According to r²SCAN+rVV10 and r²SCAN, Cs3SbO4 (Pnma) has a vibrational frequency with the highest IR intensity of 712 cm-1, an integrated IR intensity (strongest peak) of 514 km/mol, a sum of IR intensities of 2728 km/mol and a maximum polar-mode LO frequency ωLO of 746 cm-1.
According to r2SCAN meta-GGA, ZnGa2O4 (Imma) has a vibrational frequency with the highest IR intensity of 335 cm-1, an integrated IR intensity (strongest peak) of 758 km/mol, a sum of IR intensities of 4506 km/mol and a maximum polar-mode LO frequency ωLO of 722 cm-1.
According to r²SCAN+U+rVV10 and HSE06, CrF4 (C2/c) has a vibrational frequency with the highest IR intensity of 501 cm-1, an integrated IR intensity (strongest peak) of 370 km/mol, a sum of IR intensities of 2031 km/mol and a maximum polar-mode LO frequency ωLO of 831 cm-1.
According to r²SCAN+U and HSE06, Ca2Co3O8 (P-1, No. 2) has a vibrational frequency with the highest IR intensity of 527 cm-1, an integrated IR intensity (strongest peak) of 2370 km/mol, a sum of IR intensities of 9580 km/mol and a maximum polar-mode LO frequency ωLO of 745 cm-1.